Relaxed structures from a DFT study of the aqueous equilibrium [Bi(NO3)(H2O)7]²⁺ ⇌ [Bi(NO3)(OH)(H2O)5]⁺ + H2O + H⁺; ligand, in any protonation state: nitrate

They can include metastable forms and fragments. Learned potentials proposed many of the starting structures.

A dissolved species (1 Bi, 11 H, 1 N and 9 O atoms, charge +1, singlet), relaxed in B3LYP-D4 in a continuum of water:
22
pbc="F F F"
Bi 0.439 0.253 0.064
O -0.361 -1.78 -1.95
N -1.503 -2.279 -2.044
O -1.786 -3.054 -2.967
O -2.383 -1.984 -1.178
O 1.977 -1.274 1.381
O -1.908 0.754 -0.684
O 0.37 2.55 -0.991
O -0.03 1.249 1.879
O -0.916 -1.515 1.134
O 2.748 1.345 0.114
H -1.44 -1.17 1.877
H -2.436 1.131 0.039
H -0.448 2.662 -1.505
H 0.249 2.178 1.829
H 2.512 -0.789 2.031
H 3.444 0.74 0.421
H 1.095 2.691 -1.623
H -2.308 -0.123 -0.876
H -1.566 -1.791 0.446
H 2.799 2.114 0.706
H 1.451 -1.907 1.899

A dissolved species (1 Bi, 9 H, 1 N and 8 O atoms, charge +1, singlet), relaxed in B3LYP-D4 in a continuum of water:
19
pbc="F F F"
Bi -0.043 -0.386 -0.144
O 0.94 1.698 -1.078
N 1.423 1.5 -2.25
O 1.33 0.362 -2.743
O 1.957 2.438 -2.842
O -1.822 0.796 -1.496
O -2.276 -1.379 0.492
O 0.449 -2.15 1.615
O -0.449 0.853 1.522
O 2.401 -0.327 0.432
H -1.604 1.734 -1.627
H -2.707 0.791 -1.093
H -2.2 -1.944 1.28
H -2.934 -0.703 0.728
H -0.046 -2.974 1.47
H 0.187 -1.847 2.502
H 0.04 1.691 1.461
H 2.762 0.575 0.473
H 2.593 -0.727 1.297

A dissolved species (1 Bi, 7 H, 1 N and 7 O atoms, charge +1, singlet), relaxed in B3LYP-D4 in a continuum of water:
16
pbc="F F F"
Bi -0.715 -0.123 -0.357
O 1.568 2.031 1.301
N 0.542 2.687 1.075
O -0.447 2.135 0.462
O 0.423 3.863 1.416
O -0.546 -2.451 -1.091
O -1.172 -0.728 1.981
O 1.272 -0.568 0.147
O 0.294 0.646 -2.468
H -0.478 -1.296 2.36
H 1.648 0.221 0.587
H -0.261 0.496 -3.254
H 0.115 -2.968 -0.597
H -2.009 -1.204 2.117
H -1.378 -2.951 -1.022
H 1.144 0.211 -2.657

A dissolved species (1 Bi, 9 H, 1 N and 8 O atoms, charge +1, singlet), relaxed in B3LYP-D4 in a continuum of water:
19
pbc="F F F"
Bi 0.313 -0.127 -0.058
O -1.901 -0.911 0.743
N -1.868 -2.142 1.102
O -0.788 -2.753 1.019
O -2.901 -2.671 1.513
O 1.526 0.605 -2.147
O 2.238 1.371 0.702
O 0.152 0.35 2.402
O -0.712 1.695 -0.365
O -0.871 -1.113 -2.061
H 1.029 0.562 2.765
H -1.51 1.738 0.189
H -0.98 -0.48 -2.79
H 3.084 1.118 0.294
H 2.109 1.363 -1.971
H 0.934 0.9 -2.86
H -1.773 -1.397 -1.836
H -0.174 -0.402 2.925
H 2.092 2.294 0.434

A dissolved species (1 Bi, 9 H, 1 N and 8 O atoms, charge +1, singlet), relaxed in B3LYP-D4 in a continuum of water:
19
pbc="F F F"
Bi 0.378 -0.113 -0.073
O -1.859 -0.871 0.726
N -1.817 -2.095 1.107
O -0.735 -2.702 1.026
O -2.843 -2.623 1.537
O 1.601 0.713 -2.111
O 2.4 1.211 0.685
O 0.261 0.384 2.387
O -0.622 1.731 -0.348
O -0.834 -1.06 -2.086
H 0.938 -0.101 2.888
H -1.429 1.772 0.191
H -0.979 -0.388 -2.774
H 2.923 1.549 -0.061
H 1.396 1.644 -2.306
H 1.368 0.225 -2.919
H -1.722 -1.378 -1.85
H -0.589 0.111 2.772
H 2.163 1.994 1.21

A dissolved species (1 Bi, 9 H, 1 N and 8 O atoms, charge +1, singlet), relaxed in B3LYP-D4 in a continuum of water:
19
pbc="F F F"
Bi 0.312 -0.129 -0.055
O -1.886 -0.925 0.773
N -1.839 -2.158 1.123
O -0.755 -2.76 1.021
O -2.861 -2.699 1.544
O 1.482 0.589 -2.174
O 2.234 1.389 0.672
O 0.171 0.37 2.401
O -0.726 1.686 -0.362
O -0.911 -1.137 -2.024
H 1.053 0.563 2.764
H -1.525 1.723 0.189
H -0.903 -0.577 -2.818
H 3.075 1.144 0.251
H 2.151 1.27 -1.992
H 0.883 0.989 -2.828
H -1.851 -1.278 -1.82
H -0.176 -0.368 2.931
H 2.073 2.309 0.404

A dissolved species with 12 outer waters (1 Bi, 33 H, 1 N and 20 O atoms, charge +1, singlet), relaxed in B3LYP-D4 in a continuum of water:
55
pbc="F F F"
Bi 0.796 -0.743 0.035
O -0.98 -2.157 1.071
N -0.644 -3.303 1.499
O 0.384 -3.845 1.073
O -1.374 -3.851 2.346
O 1.463 0.495 -2.083
O 2.466 1.016 0.713
O 1.155 -1.05 2.459
O -0.596 0.828 0.436
O -0.891 -1.441 -1.673
H 2.034 -0.716 2.763
H -1.477 0.499 0.742
H -1.051 -0.788 -2.407
H 3.03 1.33 -0.043
H 0.788 1.222 -2.156
H 1.38 -0.042 -2.915
H -1.799 -1.636 -1.308
H 0.465 -0.617 3.033
H 1.957 1.805 1.033
O -3.125 0.011 1.259
H -3.776 0.712 1.418
H -3.115 -0.543 2.076
O 3.853 1.647 -1.52
H 3.868 2.587 -1.755
H 3.038 1.284 -1.944
O 1.137 -0.934 -4.359
H 1.849 -0.956 -5.016
H 1.018 -1.864 -4.04
O 0.517 -3.298 -3.129
H 1.236 -3.658 -2.589
H -0.027 -2.758 -2.507
O -0.764 0.061 3.981
H -1.533 -0.55 3.889
H -0.533 0.038 4.921
O -1.346 0.282 -3.737
H -1.126 1.116 -3.271
H -0.522 0.021 -4.194
O -2.847 -1.66 3.428
H -2.456 -2.498 3.097
H -3.537 -1.909 4.061
O 0.614 4.519 -0.82
H 0.635 4.081 0.064
H 0.052 5.3 -0.704
O -0.571 2.258 -1.898
H -0.209 3.139 -1.642
H -0.729 1.796 -1.037
O 3.676 -0.069 2.915
H 3.786 0.582 3.624
H 3.43 0.454 2.118
O -3.4 -1.813 -0.769
H -4.031 -1.509 -1.439
H -3.422 -1.127 -0.059
O 0.685 2.92 1.424
H 0.053 2.186 1.185
H 0.516 3.144 2.351

A dissolved species with 12 outer waters (1 Bi, 35 H, 1 N and 21 O atoms, charge +1, singlet), relaxed in B3LYP-D4 in a continuum of water:
58
pbc="F F F"
Bi 0.244 -0.903 -0.68
O -0.607 -2.817 -2.634
N -1.762 -3.227 -2.927
O -1.905 -4.309 -3.515
O -2.764 -2.537 -2.619
O 1.348 -2.711 0.808
O -1.945 -0.166 -1.587
O 0.751 0.854 -2.415
O -0.044 0.577 0.87
O -1.566 -2.155 0.557
O 2.657 -0.24 -0.412
H -1.28 -2.315 1.497
H -2.466 0.225 -0.841
H -0.029 1.434 -2.628
H -1.009 0.757 0.941
H 2.159 -2.333 1.211
H 3.121 -0.82 -1.079
H 1.473 1.466 -2.113
H -2.389 -0.99 -1.907
H -2.379 -1.629 0.609
H 2.994 -0.492 0.484
H 0.762 -2.875 1.585
O -2.831 6.122 -0.158
H -2.308 6.816 -0.59
H -2.877 6.397 0.771
O -1.766 3.591 -0.487
H -2.115 4.503 -0.356
H -0.861 3.572 -0.097
O -2.745 1.275 0.534
H -2.539 2.194 0.223
H -3.529 1.336 1.099
O 0.76 3.107 0.517
H 0.522 2.154 0.697
H 1.005 3.484 1.375
O 1.463 -1.337 -4.036
H 0.745 -1.936 -3.757
H 1.215 -0.474 -3.636
O 3.215 -1.091 2.084
H 2.512 -0.708 2.665
H 4.04 -1.099 2.591
O 0.928 -0.194 3.234
H 0.832 0.504 3.899
H 0.542 0.167 2.386
O 2.723 2.372 -1.295
H 2.114 2.787 -0.641
H 2.93 1.503 -0.884
O 3.63 -1.76 -2.393
H 2.864 -1.693 -3.019
H 3.687 -2.7 -2.161
O -1.508 2.267 -2.896
H -1.617 2.833 -2.094
H -1.932 1.425 -2.635
O -1.114 -4.285 4.947
H -1.89 -3.993 5.451
H -0.425 -4.419 5.618
O -0.395 -2.592 2.909
H 0.004 -1.763 3.26
H -0.642 -3.164 3.674
